{"formula": "freestanding (111)-oriented monoclinic HfO₂ (P21/c) thin film with a thickness of 6 cation layers", "case": "no adsorbates, 1 Al substituting for Hf and 1 H_i per 49 Å² supercell, dopants in the outermost cation plane", "xc": "r2SCAN+rVV10", "remark": "not checked against measurements", "mean Al ECoN": 4.8, "mean Al bond distance [Å]": 1.889, "average net Bader charge per Al atom [e]": 2.50, "nearest Al–H separation [Å]": 2.62, "change in bond vectors far from the dopant atoms (mean) [Å]": 0.01}
{"formula": "a free-standing (001) film of 6 cation layers cut from antipolar orthorhombic (Pbca) ZrO2", "case": "indexed on a 10.1 × 5.3 × 5.1 Å cell, bare, doped with 2 Al for Zr and 1 O vacancy per 53 Å² cell, dopants in the second cation layer", "xc": "r2SCAN+rVV10", "remark": "not checked against measurements; includes a lasting rearrangement of the host", "mean Al ECoN": 4.8, "mean Al bond distance [Å]": 1.853, "average net Bader charge per Al atom [e]": 2.50, "min. Al–Al pair distance [Å]": 2.90, "minimum Al–oxygen vacancy separation [Å]": 3.11, "change in bond vectors far from the dopant atoms (mean) [Å]": 0.04}